Computed values

ordered K0.5Li0.5CdBi in P-3m1 (temperature: 300, doping: 20) was studied in a relaxation time of 10 fs in r²SCAN with spin-orbit coupling, where its p-type PF_max (300 K, τ = 10 fs) equals 19.7 μW/(cm K²).